Simulation summary

Crystal; Space group; System; Theory; Remark; Result
aluminum nitride (AlN); -; Si-for-N substitution, in its lowest form at each charge; DD-r2SCAN; not checked against measurements; "lowest of the three principal elastic dipole components, charge -1, Fermi level pinned to the VBM (positive = lattice dilation) 19.3 eV; P_2 (principal elastic dipole components ordered P_1 ≤ P_2 ≤ P_3, positive = expansive), q = -1, E_F = E_VBM 31.7 eV; most positive principal value of the elastic dipole tensor for charge state -1, Fermi level pinned at the VBM (positive for an expansive defect) 31.7 eV"
beta-Si3N4; P63/m; interstitial Ti, in the lowest form on its migration path; GGA-PBEsol; "the supercell may bias an open shell's anisotropy; not checked against measurements"; "lowest of the three principal elastic dipole components, charge +2, Fermi level pinned to the VBM (positive = lattice dilation) 2.5 eV; P_2 (principal elastic dipole components ordered P_1 ≤ P_2 ≤ P_3, positive = expansive), q = +2, E_F = E_VBM 3.9 eV; most positive principal value of the elastic dipole tensor for charge state +2, Fermi level pinned at the VBM (positive for an expansive defect) 3.9 eV"